amorphous-phase Ti₇₂Al₁₈N₁₀, quenched from the melt
functional: LDA on PBEsol geometries
remark: one sample is partly crystalline; a learned potential made the glass
electronic DOS N(εF) per atom: 1.1 states/(eV atom)

hexagonal TaSi₂ (tantalum disilicide) (P6₂22, No. 180), one Cl atom captured by the Si monovacancy, Cl coordinated by 5 Ta and 7 Si
functional: r2SCAN meta-GGA
Cl Bader charge: -0.78 e
chlorine atomic volume V from Bader partitioning: 15.5 Å3